DFT results

compound, system, method, remark, formation energy (charge +1) [eV]
F_O in a-InGaZnO4, "host O site with Ga/Zn/In/Zn neighbours originally at 1.89/2.07/2.13/2.15 Å, EF at CB minimum, w.r.t. ½F2 and ½O2", DD-PBE0, a learned potential made the glass; not checked against measurements; one site in one model, -0.60